DFT results

* Ge2Sc2SeTe4 [Cm, #8], (010) slab, 8.6 Å thick: DFT (PBEsol) calculated direct band gap 1.059 eV
* marcasite FeTe2: SCAN N(E) within ~0.4 eV of E_F 0.122 states/eV per atom
* zinc-blende GaN, (110) slab, 20.7 Å thick: HSE06@PBE VBM depth below vacuum 6.62 eV; vs measured: GaN (P63mc): ionisation energy = 7.5 eV (p-type; sum of electron affinity and band gap)
* InGaAlAs3 [P3m1], (11-20) surface, 8.2 Å film: DFT (PBEsol) VBM depth below vacuum 5.12 eV